| Compound | Symmetry | Functional | E_form [eV per atom] |
|---|---|---|---|
| Ba2GdWO6 | I4/mmm | PBE+U | -3.12 |